Calculated properties

| compound | space group | functional | result |
|---|---|---|---|
| UCo2Ge2 | C2/m | DFT (r2SCAN) | mean atoms-in-molecules (AIM) charge on U 1.56 e; mean atoms-in-molecules (AIM) charge on Co -0.41 e; mean atoms-in-molecules (AIM) charge on Ge -0.36 e |
| URb₂IBr₅ | Cm, monoclinic | r2SCAN+U | mean atoms-in-molecules (AIM) charge on Rb 0.88 e; mean atoms-in-molecules (AIM) charge on U 2.21 e; mean atoms-in-molecules (AIM) charge on I -0.63 e; mean atoms-in-molecules (AIM) charge on Br -0.67 e |
| TaTi₃C₄ | Cmmm, orthorhombic | DFT (r2SCAN) | mean atoms-in-molecules (AIM) charge on Ti 1.79 e; mean atoms-in-molecules (AIM) charge on Ta 2.07 e; mean atoms-in-molecules (AIM) charge on C -1.86 e |
| Sc2Mn3Ru | C2/m | DFT (r2SCAN) | mean atoms-in-molecules (AIM) charge on Sc 1.46 e; mean atoms-in-molecules (AIM) charge on Mn -0.37 e; mean atoms-in-molecules (AIM) charge on Ru -1.80 e |
| In₂Au₆Mn | P4₂/mnm, tetragonal | DFT (r2SCAN) | mean atoms-in-molecules (AIM) charge on Mn 0.98 e; mean atoms-in-molecules (AIM) charge on Au -0.45 e; mean atoms-in-molecules (AIM) charge on In 0.86 e |
| Sn₂CaSrS₄ | P2/m, monoclinic | r2SCAN+rVV10 | mean atoms-in-molecules (AIM) charge on Sr 1.50 e; mean atoms-in-molecules (AIM) charge on Ca 1.51 e; mean atoms-in-molecules (AIM) charge on Sn 1.08 e; mean atoms-in-molecules (AIM) charge on S -1.29 e |
| ZnCu₃La₃ | Cmcm, orthorhombic | DFT (r2SCAN) | mean atoms-in-molecules (AIM) charge on La 1.10 e; mean atoms-in-molecules (AIM) charge on Cu -0.88 e; mean atoms-in-molecules (AIM) charge on Zn -0.66 e |
| AlLa₂Si₂ | Pbam, orthorhombic | DFT (r2SCAN) | mean atoms-in-molecules (AIM) charge on La 1.29 e; mean atoms-in-molecules (AIM) charge on Al -0.08 e; mean atoms-in-molecules (AIM) charge on Si -1.25 e |
| InCd₂CsBr₈ | P1̄, triclinic | r2SCAN+rVV10 | mean atoms-in-molecules (AIM) charge on Cs 0.87 e; mean atoms-in-molecules (AIM) charge on Cd 1.07 e; mean atoms-in-molecules (AIM) charge on In 1.53 e; mean atoms-in-molecules (AIM) charge on Br -0.57 e |
| Ag₂Pt₃Pd | P3̄m1, trigonal | DFT (r2SCAN) | mean atoms-in-molecules (AIM) charge on Pd 0.12 e; mean atoms-in-molecules (AIM) charge on Pt -0.19 e; mean atoms-in-molecules (AIM) charge on Ag 0.22 e |
| Mo₈W₃Ta | Cmmm, orthorhombic | DFT (r2SCAN) | mean atoms-in-molecules (AIM) charge on Ta 0.62 e; mean atoms-in-molecules (AIM) charge on W -0.10 e; mean atoms-in-molecules (AIM) charge on Mo -0.04 e |
| NaY(PO4)F | C2/m | DFT (r2SCAN) | mean atoms-in-molecules (AIM) charge on Na 0.90 e; mean atoms-in-molecules (AIM) charge on Y 2.37 e; mean atoms-in-molecules (AIM) charge on P 3.88 e; mean atoms-in-molecules (AIM) charge on O -1.58 e; mean atoms-in-molecules (AIM) charge on F -0.84 e |
| ZnBa₂O₃ | C2/c, monoclinic | DFT (r2SCAN) | mean atoms-in-molecules (AIM) charge on Ba 1.52 e; mean atoms-in-molecules (AIM) charge on Zn 1.13 e; mean atoms-in-molecules (AIM) charge on O -1.39 e |
| Zn₄PtIrGe₂ | P6̄m2, hexagonal | DFT (r2SCAN) | mean atoms-in-molecules (AIM) charge on Ir -1.31 e; mean atoms-in-molecules (AIM) charge on Pt -1.29 e; mean atoms-in-molecules (AIM) charge on Zn 0.49 e; mean atoms-in-molecules (AIM) charge on Ge 0.33 e |
| Pm₂NdTl₃S₆ | C2/m, monoclinic | r2SCAN+rVV10 | mean atoms-in-molecules (AIM) charge on Tl 0.61 e; mean atoms-in-molecules (AIM) charge on Nd 1.94 e; mean atoms-in-molecules (AIM) charge on Pm 1.93 e; mean atoms-in-molecules (AIM) charge on S -1.27 e |
| Ta₄Ti₂C₃Sb₃ | C2/c, monoclinic | DFT (r2SCAN) | mean atoms-in-molecules (AIM) charge on Ti 1.48 e; mean atoms-in-molecules (AIM) charge on Ta 1.45 e; mean atoms-in-molecules (AIM) charge on C -2.03 e; mean atoms-in-molecules (AIM) charge on Sb -0.89 e |
| Pt₃SrBa₇ | Cm, monoclinic | r2SCAN+rVV10 | mean atoms-in-molecules (AIM) charge on Ba 0.70 e; mean atoms-in-molecules (AIM) charge on Sr 0.89 e; mean atoms-in-molecules (AIM) charge on Pt -1.88 e |
| Sn₇Pt₂Ca₃ | Cmmm, orthorhombic | DFT (r2SCAN) | mean atoms-in-molecules (AIM) charge on Ca 1.41 e; mean atoms-in-molecules (AIM) charge on Pt -1.46 e; mean atoms-in-molecules (AIM) charge on Sn -0.19 e |
| Rb3PaPo4 | Cmmm | r2SCAN+rVV10 | mean atoms-in-molecules (AIM) charge on Rb 0.76 e; mean atoms-in-molecules (AIM) charge on Pa 1.81 e; mean atoms-in-molecules (AIM) charge on Po -1.02 e |
| ZrTiIr | Pnma | DFT (r2SCAN) | mean atoms-in-molecules (AIM) charge on Zr 1.55 e; mean atoms-in-molecules (AIM) charge on Ti 1.34 e; mean atoms-in-molecules (AIM) charge on Ir -2.89 e |
| NbKS₆ | Cc, monoclinic | DFT (r2SCAN) | mean atoms-in-molecules (AIM) charge on K 0.85 e; mean atoms-in-molecules (AIM) charge on Nb 1.91 e; mean atoms-in-molecules (AIM) charge on S -0.46 e |
| Ga₂In₂Sr₃ | C2/m, monoclinic | DFT (r2SCAN) | mean atoms-in-molecules (AIM) charge on Sr 1.33 e; mean atoms-in-molecules (AIM) charge on In -1.15 e; mean atoms-in-molecules (AIM) charge on Ga -0.85 e |
| Al₃FeSi₂ | I4cm, tetragonal | DFT (r2SCAN) | mean atoms-in-molecules (AIM) charge on Fe -2.88 e; mean atoms-in-molecules (AIM) charge on Al 1.57 e; mean atoms-in-molecules (AIM) charge on Si -0.92 e |
| PuSrK₂O₄ | P2/m, monoclinic | r2SCAN+U | mean atoms-in-molecules (AIM) charge on K 0.81 e; mean atoms-in-molecules (AIM) charge on Sr 1.55 e; mean atoms-in-molecules (AIM) charge on Pu 2.33 e; mean atoms-in-molecules (AIM) charge on O -1.37 e |
| Au₆Ti₂Zr | C2/m, monoclinic | DFT (r2SCAN) | mean atoms-in-molecules (AIM) charge on Zr 1.84 e; mean atoms-in-molecules (AIM) charge on Ti 1.52 e; mean atoms-in-molecules (AIM) charge on Au -0.81 e |
| IrRh₂Co₂Ca₂B₄ | Fmmm, orthorhombic | DFT (r2SCAN) | mean atoms-in-molecules (AIM) charge on Ca 1.41 e; mean atoms-in-molecules (AIM) charge on Co 0.00 e; mean atoms-in-molecules (AIM) charge on Rh -0.60 e; mean atoms-in-molecules (AIM) charge on Ir -1.03 e; mean atoms-in-molecules (AIM) charge on B -0.15 e |
| Ca2AlF8 | C2/m | DFT (r2SCAN) | mean atoms-in-molecules (AIM) charge on Ca 1.71 e; mean atoms-in-molecules (AIM) charge on Al 2.64 e; mean atoms-in-molecules (AIM) charge on F -0.76 e |
| Bi₂AuSm | P4/nmm, tetragonal | r2SCAN+rVV10 | mean atoms-in-molecules (AIM) charge on Sm 1.53 e; mean atoms-in-molecules (AIM) charge on Au -0.75 e; mean atoms-in-molecules (AIM) charge on Bi -0.39 e |
| BaScMgBi2 | I-4m2 | r2SCAN+rVV10 | mean atoms-in-molecules (AIM) charge on Ba 1.29 e; mean atoms-in-molecules (AIM) charge on Sc 1.37 e; mean atoms-in-molecules (AIM) charge on Mg 1.45 e; mean atoms-in-molecules (AIM) charge on Bi -2.05 e |
| KHo(CO3)2 | C2/c | DFT (r2SCAN) | mean atoms-in-molecules (AIM) charge on K 0.89 e; mean atoms-in-molecules (AIM) charge on Ho 2.32 e; mean atoms-in-molecules (AIM) charge on C 2.37 e; mean atoms-in-molecules (AIM) charge on O -1.32 e |
| Fe₄ScSi₂ | Pnnm, orthorhombic | DFT (r2SCAN) | mean atoms-in-molecules (AIM) charge on Sc 1.60 e; mean atoms-in-molecules (AIM) charge on Fe -0.12 e; mean atoms-in-molecules (AIM) charge on Si -0.56 e |
| Bi₄In₃Ba | C2/m, monoclinic | r2SCAN+rVV10 | mean atoms-in-molecules (AIM) charge on Ba 1.32 e; mean atoms-in-molecules (AIM) charge on In 0.06 e; mean atoms-in-molecules (AIM) charge on Bi -0.38 e |